* Ti3PbO7 (P21/m): r2SCAN electrons per atom (filled shells, O 2p) 4.9, band centre from the valence band top (filled shells, O 2p) -2.97 eV
* Zn2(SeO4)(TeO3) (P21): r2SCAN electrons per atom (filled shells, Se 4p) 1.4, band centre from the valence band top (filled shells, Se 4p) -5.67 eV, electrons per atom (filled shells, O 2p) 5.0, band centre from the valence band top (filled shells, O 2p) -2.53 eV
* ordered Ba0.0625Sr0.875Ca0.0625 (P4/mmm): r2SCAN electrons per atom (filled shells, Ba 5p) 6.0, band centre from the Fermi level (filled shells, Ba 5p) -14.62 eV
* InSr2Ba (Immm): r2SCAN electrons per atom (filled shells, Ba 5p) 6.0, band centre from the Fermi level (filled shells, Ba 5p) -14.44 eV, electrons per atom (filled shells, In 5s) 1.8, band centre from the Fermi level (filled shells, In 5s) -5.00 eV, electrons per atom (filled shells, In 5p) 3.2, band centre from the Fermi level (filled shells, In 5p) -0.91 eV
* Al(NH3)2Br3 (C2/m): r²SCAN+rVV10 electrons per atom (filled shells, Br 4p) 5.5, band centre from the valence band top (filled shells, Br 4p) -1.43 eV
* NpInCdBr6 (P-31c): r²SCAN+U electrons per atom (filled shells, Cd 4d) 10, band centre from the valence band top (filled shells, Cd 4d) -8.19 eV, electrons per atom (filled shells, In 5s) 2.0, band centre from the valence band top (filled shells, In 5s) -2.38 eV, electrons per atom (filled shells, In 5p) 0.7, electrons per atom (filled shells, Np 6d) 1.7
* Zn16Ta (Cmcm): r2SCAN electrons per atom (filled shells, Ta 5d) 5.2, band centre from the Fermi level (filled shells, Ta 5d) -2.27 eV, electrons per atom (filled shells, Zn 3d) 10, band centre from the Fermi level (filled shells, Zn 3d) -7.98 eV
* Zn2CoZr (Cmcm): r2SCAN electrons per atom (filled shells, Zr 4d) 3.5, band centre from the Fermi level (filled shells, Zr 4d) -2.13 eV, electrons per atom (filled shells, Co 3d) 8.0, band centre from the Fermi level (filled shells, Co 3d) -1.73 eV, electrons per atom (filled shells, Zn 3d) 9.9, band centre from the Fermi level (filled shells, Zn 3d) -7.35 eV
* ULuBa2O6 (I4/m): r²SCAN+U electrons per atom (filled shells, U 6d) 1.6, band centre from the valence band top (filled shells, U 6d) -3.86 eV, electrons per atom (filled shells, U 5f) 2.6, band centre from the valence band top (filled shells, U 5f) -1.61 eV, electrons per atom (filled shells, O 2p) 4.9, band centre from the valence band top (filled shells, O 2p) -2.86 eV
* MgAgZnGa2 (Cmcm): r2SCAN electrons per atom (filled shells, Ga 4p) 2.7, band centre from the Fermi level (filled shells, Ga 4p) -3.74 eV
* Li3CaVN3 (R-3): r2SCAN electrons per atom (filled shells, V 3d) 3.4, band centre from the valence band top (filled shells, V 3d) -1.96 eV, electrons per atom (filled shells, N 2p) 4.5, band centre from the valence band top (filled shells, N 2p) -1.82 eV
* Ca3ZnGa2 (P4/mmm): r2SCAN electrons per atom (filled shells, Zn 3d) 10, band centre from the Fermi level (filled shells, Zn 3d) -7.22 eV, electrons per atom (filled shells, Ga 4s) 1.6, band centre from the Fermi level (filled shells, Ga 4s) -5.81 eV, electrons per atom (filled shells, Ga 4p) 2.8, band centre from the Fermi level (filled shells, Ga 4p) -1.42 eV
* Fe2(C2O4)(HPO4)2·4H2O (P21/c): r²SCAN+U+rVV10 electrons per atom (filled shells, P 3p) 1.1, band centre from the valence band top (filled shells, P 3p) -5.15 eV, electrons per atom (filled shells, O 2p) 5.0, band centre from the valence band top (filled shells, O 2p) -3.21 eV
* NiLa4Te3 (Cmmm): r²SCAN+rVV10 electrons per atom (filled shells, La 5d) 2.2, band centre from the Fermi level (filled shells, La 5d) -2.34 eV, electrons per atom (filled shells, La 4f) 0.2, band centre from the Fermi level (filled shells, La 4f) -1.99 eV, electrons per atom (filled shells, Ni 3d) 8.9, band centre from the Fermi level (filled shells, Ni 3d) -1.75 eV
* AlPtMn2 (I-4m2): r2SCAN electrons per atom (filled shells, Mn 3d) 5.6, band centre from the Fermi level (filled shells, Mn 3d) -3.45 eV, electrons per atom (filled shells, Pt 5d) 9.0, band centre from the Fermi level (filled shells, Pt 5d) -4.45 eV, electrons per atom (filled shells, Al 3p) 2.7, band centre from the Fermi level (filled shells, Al 3p) -4.08 eV
* Rb2H5B (Imm2): r2SCAN electrons per atom (filled shells, Rb 4p) 6.0, band centre from the valence band top (filled shells, Rb 4p) -11.00 eV, electrons per atom (filled shells, B 2p) 2.9, band centre from the valence band top (filled shells, B 2p) -3.53 eV, electrons per atom (filled shells, H 1s) 1.2, band centre from the valence band top (filled shells, H 1s) -3.39 eV
* CeYb(PO4)2 (C2): r²SCAN+U electrons per atom (filled shells, Ce 5d) 1.1, band centre from the Fermi level (filled shells, Ce 5d) -5.13 eV, electrons per atom (filled shells, Ce 4f) 1.2, band centre from the Fermi level (filled shells, Ce 4f) -0.44 eV, electrons per atom (filled shells, Yb 5d) 1.0, band centre from the Fermi level (filled shells, Yb 5d) -5.11 eV
* La4IrPSe2 (P2/m): r²SCAN+rVV10 electrons per atom (filled shells, P 3p) 3.8, band centre from the Fermi level (filled shells, P 3p) -2.52 eV, electrons per atom (filled shells, Se 4p) 4.5, band centre from the Fermi level (filled shells, Se 4p) -3.89 eV
* GaBi2O5 (C2/c): r2SCAN electrons per atom (filled shells, Ga 4p) 0.8, band centre from the Fermi level (filled shells, Ga 4p) -4.13 eV, electrons per atom (filled shells, O 2p) 5.0, band centre from the Fermi level (filled shells, O 2p) -3.15 eV
* NaLu(CO3)2 (C2/c): r2SCAN electrons per atom (filled shells, O 2p) 4.8, band centre from the valence band top (filled shells, O 2p) -3.11 eV
* Rh2CoTeO8 (Cmmm): r²SCAN+U electrons per atom (filled shells, Te 5p) 1.3, band centre from the Fermi level (filled shells, Te 5p) -7.07 eV, electrons per atom (filled shells, O 2p) 4.9, band centre from the Fermi level (filled shells, O 2p) -4.35 eV
* CrSr5N5 (C2/m): r2SCAN electrons per atom (filled shells, Cr 3d) 4.2, band centre from the valence band top (filled shells, Cr 3d) -4.26 eV, electrons per atom (filled shells, N 2p) 4.5, band centre from the valence band top (filled shells, N 2p) -2.58 eV
* UCoO4 (Imma): r²SCAN+U electrons per atom (filled shells, Co 3d) 7.1, band centre from the valence band top (filled shells, Co 3d) -2.75 eV, electrons per atom (filled shells, U 6d) 1.6, band centre from the valence band top (filled shells, U 6d) -4.14 eV, electrons per atom (filled shells, U 5f) 2.4, band centre from the valence band top (filled shells, U 5f) -2.43 eV
* PaFeRbO4 (Imma): r²SCAN+U electrons per atom (filled shells, Pa 5f) 1.6, band centre from the valence band top (filled shells, Pa 5f) -2.02 eV, electrons per atom (filled shells, O 2p) 4.8, band centre from the valence band top (filled shells, O 2p) -2.56 eV
* C13H18N2O3 (P21): r²SCAN+rVV10 electrons per atom (filled shells, N 2p) 3.1, band centre from the valence band top (filled shells, N 2p) -4.59 eV
* NaSrCrO4 (P21/m): r²SCAN+U electrons per atom (filled shells, Cr 3d) 4.0, band centre from the valence band top (filled shells, Cr 3d) -4.97 eV, electrons per atom (filled shells, O 2p) 5.0, band centre from the valence band top (filled shells, O 2p) -3.90 eV
* AlAgCuMg3Y3 (P-6): r2SCAN electrons per atom (filled shells, Y 4d) 2.3, band centre from the Fermi level (filled shells, Y 4d) -1.48 eV, electrons per atom (filled shells, Cu 3d) 9.8, band centre from the Fermi level (filled shells, Cu 3d) -3.04 eV, electrons per atom (filled shells, Ag 4d) 9.7, band centre from the Fermi level (filled shells, Ag 4d) -5.29 eV
* Sn4Pd4La3 (Immm): r2SCAN electrons per atom (filled shells, La 5d) 2.1, band centre from the Fermi level (filled shells, La 5d) -2.38 eV, electrons per atom (filled shells, La 4f) 0.2, band centre from the Fermi level (filled shells, La 4f) -1.95 eV, electrons per atom (filled shells, Pd 4d) 9.3, band centre from the Fermi level (filled shells, Pd 4d) -3.48 eV
* ordered SrSe0.5S0.5 (P4/nmm): r²SCAN+rVV10 electrons per atom (filled shells, Se 4p) 5.5, band centre from the valence band top (filled shells, Se 4p) -1.13 eV, electrons per atom (filled shells, S 3p) 5.5, band centre from the valence band top (filled shells, S 3p) -1.31 eV
* C12H12AgN5O5S (P-1): r²SCAN+rVV10 electrons per atom (filled shells, Ag 4d) 9.8, band centre from the valence band top (filled shells, Ag 4d) -1.99 eV, electrons per atom (filled shells, C 2p) 2.6, band centre from the valence band top (filled shells, C 2p) -5.69 eV, electrons per atom (filled shells, O 2p) 4.7, band centre from the valence band top (filled shells, O 2p) -4.11 eV
* ordered SrAuSb0.5As0.5 (P-6m2): r²SCAN+rVV10 electrons per atom (filled shells, Au 5d) 9.7, band centre from the Fermi level (filled shells, Au 5d) -5.33 eV, electrons per atom (filled shells, Sb 5s) 1.7, band centre from the Fermi level (filled shells, Sb 5s) -10.10 eV, electrons per atom (filled shells, Sb 5p) 4.4, band centre from the Fermi level (filled shells, Sb 5p) -3.18 eV
* PtSbTe (Pmn21): r²SCAN+rVV10 electrons per atom (filled shells, Te 5s) 1.9, band centre from the Fermi level (filled shells, Te 5s) -12.33 eV, electrons per atom (filled shells, Te 5p) 4.1, band centre from the Fermi level (filled shells, Te 5p) -4.22 eV